DFT results

Cs3Ca2Br7 [I4/mmm] | r²SCAN | electronic permittivity by r2SCAN 2.74
Cd2TeSe [P-4m2] | r²SCAN | electronic permittivity by r2SCAN 7.11